Task: estimate the r2SCAN+rVV10 result for cubic Cu (100) on an orthorhombic CoAsS (010) substrate (remark: this method failed a lab check: work of separation).
Answer: interfacial work of separation 1.96 J m⁻²

Q: What does HSE06 with r2SCAN's spin-orbit shift give for a ZrS2/MoSeS heterobilayer?
A: The calculated energy gap of MoSeS is 1.94 eV and the calculated energy gap of ZrS2 is 1.98 eV.

Q: What does r2SCAN+rVV10 give for orthorhombic La2TiO5 (001) on a hexagonal SrIn2P2 (0001) substrate?
A: The interfacial work of separation is 1.28 J m⁻², the minimum interfacial distance is 2.06 Å and the interface dipole (ID) is -1.61 eV.

Task: estimate the r2SCAN+rVV10 with HSE06 band edges result for monoclinic XeF4 (11-1)/cubic BaSnO3 (100), fit 2.
Answer: VBO (XeF4 − BaSnO3) -2.06 eV and CBO (XeF4 − BaSnO3) 0.00558 eV

Task: estimate the r2SCAN+rVV10 result for orthorhombic Cr3C (010) on a SnSe (010) (Cmcm) substrate (remark: this method failed a lab check: work of separation).
Answer: interfacial work of separation 2.50 J m⁻²

Task: estimate the r2SCAN result for orthorhombic KOCN (Ima2, #46).
Answer: total magnetic moment per atom 0.00 Bohr magnetons per atom

Task: estimate the r2SCAN+rVV10 result for the Pd (111)–Hf-terminated SrHfO3 (101) interface.
Answer: interlayer distance at the interface 2.16 Å

Q: What does a learned potential, on a structure that it relaxed and DFT didn't give for orthorhombic Lu3BC3 (Cmcm, #63) (partner: MgO(001))?
A: The work of adhesion W_ad with MgO(001) from a machine-learning potential (structure relaxed with that potential, not DFT) is 0.64 J m⁻² and the W_ad/W_coh with MgO(001) (MLIP energies and geometry, not DFT-relaxed) is 0.16.

Task: estimate the r2SCAN+rVV10 result for hexagonal Mg (0001) on a hexagonal CuScO2 (10-10) substrate (remark: this method failed a lab check: work of separation).
Answer: interfacial work of separation 0.858 J m⁻²

Q: What does r2SCAN+rVV10 with HSE06 band edges give for an Y (10-10) contact to single-layer WSSe (S side down) (remark: the sheet didn't stay whole; this method failed a lab check: a barrier's change between two contacts, against spectra)?
A: The electron barrier height is 0.834 eV and the hole barrier height is 1.10 eV.

Task: estimate the r2SCAN+rVV10 result for Fd-3m Ge(110) on I4mm Pb2ZrTiO6(110) [perovskite (100)], fit 3.
Answer: interfacial work of separation 0.842 J m⁻², minimum interfacial distance 1.84 Å and interface dipole (ID) 1.36 eV

Q: What does r2SCAN give for Mg on a CdTe (110) substrate?
A: The interface energy is -0.459 J m⁻².

Task: estimate the r2SCAN+rVV10 with HSE06 band edges result for the cubic MgAu (111)/tetragonal BaWO4 (001) contact (remark: this method failed a lab check: a barrier's change between two metals on one substrate).
Answer: electron barrier height 1.21 eV and hole barrier height 5.00 eV

Q: What does r2SCAN+rVV10 give for monoclinic AlGa3N4 (010) [wurtzite (11-20)] on an orthorhombic MgNb2O6 (100) substrate?
A: The interfacial work of separation is 1.62 J m⁻², the minimum interfacial distance is 1.90 Å and the interface dipole (ID) is 1.81 eV.

Q: What does r2SCAN+rVV10 give for monoclinic SrSiO3 (10-1) on a hexagonal CdS (11-20) substrate?
A: The interfacial work of separation is 0.600 J m⁻², the minimum interfacial distance is 2.20 Å and the interface dipole (ID) is -0.859 eV.

Task: estimate the r2SCAN+rVV10 with HSE06 band edges result for the cubic Pt (100)/tetragonal Cu2S (101) contact (remark: this method failed a lab check: a barrier's change between two metals on one substrate).
Answer: electron barrier height 0.701 eV and hole barrier height 0.616 eV

Task: estimate the r2SCAN result for a-Al2O3 covered by Zr3Mo (remark: a learned potential made the glass).
Answer: vacuum work function of the electrode cleaved from the insulator 3.42 eV and unrelaxed work of adhesion 3.08 J m⁻²

Q: What does r2SCAN+rVV10 give for hexagonal Cr2AlC (0001) on a hexagonal Zn (0001) substrate?
A: The interfacial work of separation is 3.52 J m⁻², the minimum interfacial distance is 2.42 Å and the contact potential difference V_CPD is 0.560 eV.

Q: What does r2SCAN+rVV10 give for cubic Li2Te (110) on a tetragonal CuGaSe2 (110) substrate?
A: The interfacial work of separation is 0.365 J m⁻², the minimum interfacial distance is 2.70 Å and the interface dipole (ID) is -0.717 eV.

Measurements on TiB (Pnma) find a density of 4.56 g/cm³ (orthorhombic, theoretical (X-ray) density) and a cohesive energy of 6.05 eV per atom (298 K).
Q: What does r2SCAN give for TiB (Pnma)?
A: The density ρ is 4.60 g cm⁻³, the E_hull (compound itself excluded from the hull) is -19 meV per atom, the cohesion energy is 6.33 eV atom⁻¹ and the total DOS at the Fermi energy is 0.45 per eV per atom.

Task: estimate the r2SCAN+rVV10 result for P63/mmc InSe(0001) on P63/mmc MoS2(0001).
Answer: interfacial work of separation 0.244 J m⁻², minimum interfacial distance 3.47 Å and interface dipole (ID) 0.0311 eV

Task: estimate the r2SCAN+rVV10 result for cubic ZrN (100) on a cubic LaSb (100) substrate.
Answer: interfacial work of separation 1.33 J m⁻², minimum interfacial distance 2.83 Å and contact potential difference V_CPD -1.70 eV

Q: What does r2SCAN give for monoclinic Bi2BaO4 (C2/m, #12)?
A: The enthalpy of formation is -1.83 eV atom⁻¹.

Task: estimate the HSE06 + SOC result for a Si1−xGex (x = 0.375)/Si1−xGex (x = 0.8125) heterostructure on a (001) Si0.75Ge0.25 substrate.
Answer: CBO (Si0.1875Ge0.8125 − Si0.625Ge0.375) 0.174 eV, VBO (Si0.625Ge0.375 − Si0.1875Ge0.8125) -0.458 eV, calculated energy gap of Si0.625Ge0.375 0.976 eV and calculated energy gap of Si0.1875Ge0.8125 0.692 eV